Computed values

[HSE06 on r2SCAN geometries] amorphous InGaZnO4, Ga atom (bonded to 5 O at 1.85 to 2.07 Å), defect-free, quenched sample 2 (remark: such values missed their lab check; a learned potential made the glass; the sign means little, as η is near 1): NQCC C_Q for Ga-71 = -22.9 MHz